At the r2SCAN+rVV10 level, amorphous Si77N18B5 (mass density 2.387 g cm⁻³) (remark: a learned potential made the glass; this method failed its lab check; its conductivities tend to be low) shows a κAF(300 K) of 0.775 W m-1 K-1 and a heat diffusivity at room temperature of 0.442 mm²/s.